Computed values

[WC] Co2GeNi2Si [P4mm] (remark: doubtful: it includes the strain energy of another functional's geometry): formation energy = -0.28 eV atom⁻¹